formula	system	theory	surface energy [J/m2]
cubic dititanium carbide	(001) surface, 8.5 Å film	MACE-MPA-0 (machine-learned potential)	2.15